[ωB97X-D3(BJ)] gaseous GeCl(NH2)⁻, doublet, anion of: amidochlorogermanium: Ge–Cl distance = 2.406 Å, Ge–N distance = 1.920 Å, angle Cl-Ge-N = 97 degrees
[r2SCAN-D4//ωB97X-D3(BJ)] the gas-phase dissociative ionization e⁻ + GaMe(AsH3) → GaMe + AsH3⁺ + 2 e⁻ (remark: not checked against measurements): 0 K thermochemical threshold energy = 9.83 eV
[transition-state theory on ωB97M-V] the gas-phase reaction TiCp2Me2 + H2 → TiCp2HMe + CH4 (remark: not checked against measurements): log10(k′/s⁻¹), with k′ the pseudo-first-order rate constant at 100 Pa co-reactant and 200 °C = -8.0, log10(k′/s⁻¹), with k′ the pseudo-first-order rate constant at 100 Pa co-reactant and 300 °C = -6.0, log10(k′/s⁻¹), with k′ the pseudo-first-order rate constant at 100 Pa co-reactant and 400 °C = -4.7
[r2SCAN+rVV10] bare Cu(111), reaction [C6H6N]* + Hf(OiPr)4 → OiPr* + [C6H6N]Hf(OiPr)3 (Hf(OiPr)4 = tetraisopropoxohafnium) at a full inhibitor layer of aniline (bound by aniline → C6H6N* + ½ H2; 5.4 per nm²), 1.48 nm² cell (remark: not checked against measurements; a surface atom is drawn up, over an unknown barrier; an inhibitor lifts off the surface, over an unknown barrier; an unconfirmed saddle): ΔETS (vs. separated reactants) = 1.49 eV, activation barrier from the adsorbed state = 2.30 eV
[B2GP-PLYP-D3(BJ)//ωB97X-D3(BJ)] gas-phase dissociative ionization e⁻ + Zn(iBu) → Zn⁺ + iBu + 2 e⁻ (remark: not checked against measurements): 0 K thermochemical threshold energy = 9.82 eV
[ωB97M-V//ωB97X-D3(BJ)] gas-phase ion-pair formation e⁻ + InCl3(PMe3) → InCl3⁻ + PMe3⁺ + e⁻ (remark: not checked against measurements): 0 K thermochemical threshold energy = 6.85 eV
[a collision-limit estimate on CCSD(T)//PBE0-D3(BJ)] gas-phase reaction BMe2(Me-amd) → BMe2 + Me-amd, Me-amd: N,N'-dimethylacetamidinato (remark: not checked against measurements; the program warned about an electronic state): upper bound on log10(k∞/s⁻¹) at 200 °C = -36.9, upper bound on log10(k∞/s⁻¹) at 300 °C = -26.9, upper bound on log10(k∞/s⁻¹) at 400 °C = -19.9
[optB88-vdW//rev-vdW-DF2] loss of one H atom from adsorbed CH2CHCH2 to the Ru(0001) surface, leaving CH2CHCH* and H* (remark: not checked against measurements): reaction energy with each species adsorbed separately = -0.25 eV